Simulation summary

When an ultrathin sheet of Zn2SeTe is calculated with PBE, the work function is 4.59 eV. We ran PW91 on an ultrathin sheet of lanthanum iodide (LaI2) (+0.8% biaxial strain in its plane) and found that its work function is 3.99 eV. We ran LDA on an ultrathin sheet of TiOCl (-1.2% biaxial strain in its plane) and found that its work function is 5.34 eV. We ran r²SCAN+rVV10 on an ultrathin sheet of tantalum molybdenum sulfide (TaMo3S8) (on the lattice of TaMo3Se8) and found that its work function is 6.06 eV. We ran PBE+SOC on an ultrathin sheet of molybdenum tin selenide (MoSnSe4) and found that its work function is 5.38 eV. We ran PBE on a sheet of ZrSeTe (-0.8% uniaxial strain in its plane, at right angles to a shortest lattice vector) (remark: doubtful) and found that its work function is 4.93 eV. We ran r2SCAN on an ultrathin sheet of SnGeBi4Se8 (+1% biaxial strain in its plane) (remark: doubtful) and found that its work function is 5.86 eV. We ran r2SCAN on a sheet of Nb2CS2 (+2% uniaxial strain along a shortest lattice vector) and found that its work function is 5.73 eV.